compound & symmetry & functional & mean atomic volume [Å3/atom] \\
\hline
GeBiTe3 & P-31m & MACE-MPA-0+D3(BJ) (machine-learned potential) & 32.4 \\